At the rMS-RPBEl level, the (100) surface of AuCu₅ [Cmmm, #65] (5.5 Å thick film) (remark: doubtful: it includes the strain energy of another functional's geometry) shows a γ_surf of 1.48 J/m^2.
At the PBEsol level, In₄GaScN₆ [Pmm2, #25] shows a formation enthalpy of -0.39 eV per atom.
According to r²SCAN, the (100) surface of Tl₂ZnSiTe₄ [I4̄2m, #121] (4.2 Å thick film) has a γ_surf of 0.23 J/m^2.
According to MACE-MPA-0 (machine-learned potential), Cr3W3Os2S8 [P1] has a cell volume per atom of 14.9 Å³/atom.
At the HISS level, SrCu₃O₄ [Pm3̄n, #223] shows an average DOS within approximately ±0.4 eV of the Fermi level of 0.324 states/eV per atom.
According to optB88-vdW, the (100) surface of SrS₃ [Aea2, #41] (6.7 Å thick film) has an ionization potential of 4.94 eV.
At the r2SCAN+rVV10 level, a Cr substitutional on Al (6-fold site) in Al₂SiO₅ [Pnnm, #58] (substitution level 1/8) shows a net spin magnetization integrated over the cell of 3 Bohr magnetons and a maximum local spin moment of 2.498 Bohr magnetons.
At the PET-OMat-S (machine-learned potential) level, CrRh₂ [I4₁/amd, #141] shows a C44 of 161.8 GPa, a Poisson's ratio (Voigt–Reuss–Hill average) of 0.239, a speed of sound (longitudinal, polycrystalline) of 5.894 km s⁻¹, a S-wave velocity of the polycrystalline material of 3.450 km s⁻¹ and a Debye characteristic temperature from elastic data of 477.9 K.
At the LDA level, RbNaTlBi [R3m, #160] shows a hole effective mass m_h* harmonically averaged over directions of 0.376 m0.
At the TM level, a sheet of ZrSnS4 [Cm] (1 layer) (remark: doubtful: it includes the strain energy of another functional's geometry) shows a formation enthalpy of -1.02 eV per atom.
At the r²SCAN level, a Pt substitutional on Zr in cubic ZrV₂O₇ [Pa3̄, #205] (substitution level 1/4) shows a lattice constant a of 8.822 Å, an avg. dopant–NN distance (6 neighbors) of 1.957 Å and a volumetric strain based on volume per atom of -3.066 %.
At the SevenNet-l3i5 (machine-learned potential) level, the (112̄0) surface of SrAu₂AgZn₂ [P3̄m1, #164] (4.5 Å thick film) shows a γ_surf of 0.59 J/m^2.
At the PET-OMat-S (machine-learned potential) level, FePtMn₆ [P6̄m2, #187] shows a C44 of 105.2 GPa, an ω_max(Γ) of the simulation cell of 277.4 cm^-1, a Poisson's ratio (Voigt–Reuss–Hill average) of 0.064, a speed of sound (longitudinal, polycrystalline) of 4.732 km s⁻¹, a S-wave velocity of the polycrystalline material of 3.229 km s⁻¹ and a Debye characteristic temperature from elastic data of 464.6 K.
According to r2SCAN+SOC, a neutral Ar interstitial in SrZnGa [Imm2] (24-atom cell, from the pure elements) (remark: doubtful: it includes the strain energy of another functional's geometry) has a formation energy E_f of 3.69 eV.
According to HSE06, a Li substitutional on Cu in 2H-YCuO₂ (substitution level 1/8) (remark: doubtful: it includes the strain energy of another functional's geometry) has a substitutional energy of -1.78 eV.
According to r²SCAN, a Zn substitutional on Ti in Ti₂AlC MAX phase (substitution level 1/16) has a substitutional energy of 3.26 eV.